DFT results

Task: estimate the DFT-HSE06 result for V_O with 2 Y on 2 neighbouring Hf sites near the m-HfO₂(001)/a-SiO₂ interface (at a depth of 0.7 Å in monoclinic HfO₂ from interface 1) (remark: one site in one model; this method missed its lab check).
Answer: isotropic part of the 89Y hyperfine tensor at the atom with the largest spin, charge state -1 -157.3 MHz